Computed values

r²SCAN gives P on the C site (P_C) in TlBC4N4 (thallium tetracyanoborate) (C2/c, No. 15) (substituted fraction x = 1/16) a substitution energy E_sub of 1.82 eV.
GGA-PBEsol predicts that Ag on the Ca site (Ag_Ca) in calcium lanthanum selenide CaLa2Se4 (P2/m, No. 10) (substituted fraction x = 1/4) has a substitution energy E_sub of 4.82 eV.
r²SCAN gives Fe on the Pd site (Fe_Pd) in intermetallic ScPtPdNi (Pmmm, No. 47) (substituted fraction x = 1/8) a substitution energy E_sub of 0.78 eV.
TPSS predicts that Nb on the Rh site (Nb_Rh) in B2 RhIn (substituted fraction x = 1/16) (remark: doubtful: it includes the strain energy of another functional's geometry) has a substitution energy E_sub of 1.75 eV.
mBEEF gives In substituting for Mg in Rb2MgMnF6 (Fm-3m) (1 in 4) (remark: doubtful: it includes the strain energy of another functional's geometry) a substitution energy E_sub of 5.46 eV.
TM gives Pb on the Al site (Pb_Al) (next to 3 As and 1 P) in Ga5Al3P6As2 (Cm, No. 8) (substituted fraction x = 1/6) (remark: doubtful: it includes the strain energy of another functional's geometry) a substitution energy E_sub of 2.35 eV.
PET-OMat-S (machine-learned potential) gives Ge substituting for In (site 1 of 3) in ScIn3GaN5 (Imm2) (1 in 15) a substitution energy E_sub of -0.72 eV.
r²SCAN gives Hf substituting for Zr in YZrCo2 (P4/mmm) (1 in 8) a substitution energy E_sub of -0.10 eV.